| compound | case | method | remark | result |
|---|---|---|---|---|
| amorphous In-Ga-Zn oxide (In:Ga:Zn = 1:1:2) | Zn atom (bonded to 4 O; 2.47 Å from the defect) at an O vacancy holding two H (charge +2; as one H on metal and a hydroxyl; the missing O was bonded to 1 In and 3 Zn; nearest metals Zn at 2.0 Å, Zn at 2.0 Å, In at 2.1 Å, Zn at 2.4 Å and Zn at 3.6 Å) | HSE06 on r2SCAN geometries | such values missed their lab check; a learned potential made the glass | ⁶⁷Zn quadrupole coupling C_Q (eQV_zz/h) -11.5 MHz |
| amorphous Ga-Zn-O with Ga:Zn = 1:5 | Zn atom (bonded to 4 O; 3.98 Å from the defect) at an O vacancy (charge 0; the missing O was bonded to 4 Zn; nearest metals Zn at 1.5 Å, Zn at 1.6 Å, Zn at 2.3 Å, Zn at 2.4 Å and Zn at 3.6 Å) | LAK on r2SCAN geometries | such values missed their lab check; a learned potential made the glass | ⁶⁷Zn quadrupole coupling C_Q (eQV_zz/h) 29.5 MHz |
| amorphous In-Ga-Zn oxide (In:Ga:Zn = 5:1:3) | Zn atom (bonded to 4 O; 3.38 Å from the defect) at interstitial H (charge +1; as a hydroxyl; nearest metals Ga at 2.4 Å, Zn at 2.5 Å, Zn at 2.6 Å, Zn at 3.1 Å and Ga at 3.2 Å) | HSE06 on r2SCAN geometries | such values missed their lab check; a learned potential made the glass; includes a lasting rearrangement of the glass | ⁶⁷Zn quadrupole coupling C_Q (eQV_zz/h) 27.4 MHz |
| amorphous InGaZnO₄ | Zn atom (bonded to 4 O; 3.97 Å from the defect) at an O vacancy holding two H (charge +2; as one H on metal and a hydroxyl; the missing O was bonded to 1 In, 1 Ga and 1 Zn; nearest metals Zn at 1.9 Å, Ga at 2.0 Å, In at 2.5 Å, Ga at 2.7 Å and Ga at 3.1 Å) | r²SCAN | such values missed their lab check; a learned potential made the glass | ⁶⁷Zn quadrupole coupling C_Q (eQV_zz/h) 29.8 MHz; ηQ 0.46 |
| amorphous In-Ga-Zn oxide (In:Ga:Zn = 1:3:6) | Zn atom (neighbours O at 1.92, 1.97 and 1.99 Å; H at 1.79 Å; nearest metal Zn at 2.88 Å; 1.79 Å from the defect) at an O vacancy holding one H (charge +1; as H on metal; the missing O was bonded to 1 In and 2 Zn; nearest metals Zn at 1.9 Å, In at 2.1 Å, Zn at 2.4 Å, Zn at 3.0 Å and Zn at 3.0 Å) | LAK on r2SCAN geometries | such values missed their lab check; a learned potential made the glass | ⁶⁷Zn quadrupole coupling C_Q (eQV_zz/h) 21.5 MHz; ηQ 0.74 |
| amorphous phase of In-Ga-Zn-O with 1:1:4 cation stoichiometry | Zn atom (neighbours O at 1.91, 2.03 and 2.13 Å; H at 1.63 Å; nearest metal Zn at 2.93 Å; 1.63 Å from the defect) at interstitial H (charge -1; as H on metal; nearest metals Zn at 1.6 Å, Zn at 2.0 Å, Zn at 2.5 Å, Zn at 2.7 Å and Zn at 3.1 Å) | LAK on r2SCAN geometries | such values missed their lab check; a learned potential made the glass; usually not the lowest form at this charge | ⁶⁷Zn quadrupole coupling C_Q (eQV_zz/h) -26.8 MHz; ηQ 0.29 |
| amorphous Ga-Zn oxide (Ga:Zn = 1:2) | Zn atom (bonded to 4 O; 2.72 Å from the defect) at interstitial H (charge +1; as a hydroxyl; nearest metals Zn at 2.5 Å, Zn at 2.5 Å, Zn at 2.7 Å, Zn at 2.9 Å and Zn at 3.2 Å) | HSE06 on r2SCAN geometries | such values missed their lab check; a learned potential made the glass; includes a lasting rearrangement of the glass | ⁶⁷Zn quadrupole coupling C_Q (eQV_zz/h) 20.1 MHz |
| amorphous phase of In-Ga-Zn-O with 1:3:2 cation stoichiometry | Zn atom (bonded to 4 O; 3.54 Å from the defect) at an O vacancy (charge 0; the missing O was bonded to 1 In, 1 Ga and 1 Zn; nearest metals Ga at 1.4 Å, Zn at 1.6 Å, In at 2.4 Å, Ga at 3.1 Å and In at 3.4 Å) | LAK on r2SCAN geometries | such values missed their lab check; a learned potential made the glass | ⁶⁷Zn quadrupole coupling C_Q (eQV_zz/h) 26.1 MHz |
| amorphous In-Ga-Zn oxide (In:Ga:Zn = 5:1:6) | Zn atom (bonded to 5 O; 2.44 Å from the defect) at interstitial H (charge +1; as a hydroxyl; nearest metals Zn at 2.2 Å, Zn at 2.3 Å, Zn at 2.4 Å, In at 2.8 Å and In at 2.9 Å) | LAK on r2SCAN geometries | such values missed their lab check; a learned potential made the glass | ⁶⁷Zn quadrupole coupling C_Q (eQV_zz/h) 14.0 MHz |
| amorphous In-Zn oxide (In:Zn = 1:5) | Zn atom (bonded to 3 O; to 4 O without the defect; 2.75 Å from the defect) at an O vacancy holding one H (charge -1; as H on metal; the missing O was bonded to 4 Zn; nearest metals Zn at 1.8 Å, Zn at 1.9 Å, Zn at 2.1 Å, Zn at 2.7 Å and Zn at 3.1 Å) | HSE06 on r2SCAN geometries | such values missed their lab check; a learned potential made the glass; it may ionize in a larger cell; metals trap two of the electrons, and in HSE06 such forms are almost never as stable as charge +1 | ⁶⁷Zn quadrupole coupling C_Q (eQV_zz/h) 54.1 MHz |
| amorphous phase of In-Ga-Zn-O with 3:1:2 cation stoichiometry | Zn atom (bonded to 5 O; 2.81 Å from the defect) at interstitial H (charge -1; as a hydroxyl; nearest metals In at 2.6 Å, In at 2.6 Å, Ga at 2.7 Å, Zn at 2.8 Å and In at 3.1 Å) | HSE06 on r2SCAN geometries | such values missed their lab check; a learned potential made the glass; it may ionize in a larger cell; metals trap two of the electrons, and in HSE06 such forms are almost never as stable as charge +1 | ⁶⁷Zn quadrupole coupling C_Q (eQV_zz/h) 27.8 MHz |
| amorphous In-Ga-Zn oxide (In:Ga:Zn = 2:1:3) | Zn atom (bonded to 5 O; to 4 O without the defect; 3.70 Å from the defect) at an O vacancy (charge 0; the missing O was bonded to 1 In and 2 Zn; nearest metals In at 1.2 Å, Zn at 2.3 Å, Zn at 2.4 Å, In at 3.0 Å and Zn at 3.1 Å) | LAK on r2SCAN geometries | such values missed their lab check; a learned potential made the glass; includes a lasting rearrangement of the glass; the sign means little, as η is near 1 | ⁶⁷Zn quadrupole coupling C_Q (eQV_zz/h) -26.0 MHz |
| amorphous phase of In-Ga-Zn-O with 2:1:1 cation stoichiometry | Zn atom (bonded to 4 O; 3.00 Å from the defect) at an O vacancy (charge 0; the missing O was bonded to 1 Ga and 2 Zn; nearest metals Ga at 1.6 Å, Zn at 1.6 Å, Zn at 2.8 Å, Zn at 3.0 Å and Zn at 3.3 Å) | HSE06 on r2SCAN geometries | such values missed their lab check; a learned potential made the glass | ⁶⁷Zn quadrupole coupling C_Q (eQV_zz/h) -20.8 MHz |
| amorphous phase of In-Ga-Zn-O with 4:2:3 cation stoichiometry | Zn atom (bonded to 4 O; 2.49 Å from the defect) at interstitial H (charge -1; as a hydroxyl; nearest metals Zn at 2.5 Å, Zn at 2.5 Å, In at 2.6 Å, In at 2.9 Å and In at 3.0 Å) | r²SCAN | such values missed their lab check; a learned potential made the glass; it may ionize in a larger cell; metals trap two of the electrons, and in HSE06 such forms are almost never as stable as charge +1 | ⁶⁷Zn quadrupole coupling C_Q (eQV_zz/h) 41.5 MHz; ηQ 0.41 |
| amorphous Ga-Zn-O with Ga:Zn = 1:1 | Zn atom (bonded to 4 O; 3.11 Å from the defect) at interstitial H (charge -1; as H on metal; nearest metals Zn at 1.7 Å, Zn at 1.8 Å, Ga at 2.5 Å, Zn at 3.1 Å and Ga at 3.3 Å) | r²SCAN | such values missed their lab check; a learned potential made the glass; usually not the lowest form at this charge | ⁶⁷Zn quadrupole coupling C_Q (eQV_zz/h) 13.0 MHz; ηQ 0.52 |
| amorphous phase of In-Ga-Zn-O with 2:1:2 cation stoichiometry | Zn atom (bonded to 4 O; to 5 O without the defect; 2.02 Å from the defect) at an O vacancy (charge +2; the missing O was bonded to 1 Ga and 3 Zn; nearest metals Ga at 1.8 Å, Zn at 2.0 Å, Zn at 2.2 Å, Zn at 2.7 Å and In at 3.6 Å) | r²SCAN | such values missed their lab check; a learned potential made the glass | ⁶⁷Zn quadrupole coupling C_Q (eQV_zz/h) 12.0 MHz; ηQ 0.33 |